Calculated properties

Task: estimate the DFT (r2SCAN) result for orthorhombic WRu$_2$Pt (space group Amm2, orthorhombic) ((001)-plane biaxial strain: -2%).
Answer: near-Fermi-level density of states (DOS, window half-width ≈ 0.2 eV) 0.681 states/eV per atom, energy relative to the unstrained structure 18.65 meV atom⁻¹ and average in-plane stress (tensile positive) -10.60 GPa

Task: estimate the MACE-MPA-0 (machine-learned potential) result for monoclinic V$_8$CrMo$_3$ (space group C2/m, monoclinic).
Answer: lowest ω$_{opt}$(Γ) (< 0 if imaginary) 156.4 cm^-1

Task: estimate the DFT (LDA) result for orthorhombic W$_5$Ir (space group Cmmm, orthorhombic).
Answer: theoretical electronic band gap 0.00 eV

Q: What does optB86b-vdW+U give for CuNb2O6 (space group P42/mnm)?
A: The magnetic moment is 0.11 μB per atom.

Q: What does DFT (r2SCAN) give for H8NC3Cl (space group P21/c) (+1.2% uniaxial strain along [010])?
A: The static ε$_r$ is 4.1.

Q: What does HSE06+D3 give for rhombohedral HfTeHI (space group R3m, rhombohedral)?
A: The volume per atom is 22.4 A^3/atom.

Task: estimate the r²SCAN+rVV10 result for rhombohedral Sc$_4$S$_3$ (space group R$\bar{3}$m, rhombohedral).
Answer: density 3.454 g/cm3, mean nearest-neighbour distance 2.573 angstrom, a-axis lattice constant 3.611 angstrom, c-axis length 35.25 angstrom and mean distance between the Sc site and its first-shell neighbors 2.586 angstrom

Q: What does hybrid DFT (HSE06) give for 1T-ZrS$_2$?
A: The theoretical electronic band gap is 1.66 eV.
In experiments on it, the band gap is 1.68 eV (C6, indirect).

Q: What does DFT (r2SCAN) give for monoclinic Cd$_2$HgZnS$_4$ (space group Cm, monoclinic)?
A: The electron effective mass m* is 0.13 m0.

Task: estimate the hybrid DFT (HSE06) result for rhombohedral KNbO$_3$ (space group R3m, rhombohedral) ((11$\bar{2}$0)-plane biaxial strain: -4.5%).
Answer: theoretical lowest direct bandgap 4.539 eV, energy relative to the unstrained structure 48.79 meV atom⁻¹ and average in-plane stress (tensile positive) -15.62 GPa

Q: What does DFT (PBEsol) give for tetragonal Sc$_3$Zn$_4$ (space group I4/mmm, tetragonal)?
A: The E$_f$ is -0.22 eV per atom.

Q: What does DFT (r2SCAN) give for rhombohedral Mg$_3$Zn$_4$STe$_6$ (space group R3m, rhombohedral)?
A: The directional harmonic mean hole mass ⟨1/m$_h$*⟩⁻¹ is 0.380 m0.

Task: estimate the DFT (r2SCAN) result for monoclinic Na$_2$BaSrB$_2$O$_6$ (space group Cm, monoclinic) (under biaxial strain of +2% in the (100) plane, other dimensions fixed).
Answer: energy relative to the unstrained structure 4.948 meV atom⁻¹ and average in-plane stress (tensile positive) 3.226 GPa

Task: estimate the DFT (PBEsol) result for K3In2Br5 (space group I4/mmm).
Answer: directional harmonic mean hole mass ⟨1/m$_h$*⟩⁻¹ 0.380 m0

Task: estimate the PET-OMat-S (machine-learned potential) result for orthorhombic CePtGa$_2$ (space group Cmcm, orthorhombic).
Answer: lowest ω$_{opt}$(Γ) (< 0 if imaginary) 65.15 cm^-1

Q: What does HSE06+BSE give for tetragonal Cs$_2$InCl$_5$ (space group P4/mmm, tetragonal) (-1% uniaxial strain parallel to [100])?
A: The lowest direct exciton binding energy is 1.333 eV and the RI at 589 nm (incl. excitons) is 1.794.